Q: What does PBEsol give for Li incorporated on the Mg sublattice in cubic MgHfZn₂ (Fm-3m, No. 225) (1 in every 8 substituted)?
A: The substitution energy is -0.09 eV.

Q: What does r2SCAN+D3(BJ) give for a sheet of Ca2CdI6 (P-31m) (4 layers)?
A: The cleavage energy is 0.18 J/m².

Q: What does HSE06 give for Te incorporated on the S sublattice (site 1 of 2) in rhombohedral Sc₈As₃SeS₄ (R-3m, No. 166) (1 in every 8 substituted)?
A: The mean density of states in a window of roughly ±0.4 eV centred on EF is 0.356 states/eV per atom.

Q: What does BEEF-vdW give for tetragonal BaSc₄Al₅ (P4/mmm, No. 123)?
A: The mean density of states in a window of roughly ±0.2 eV centred on EF is 0.554 states/eV per atom.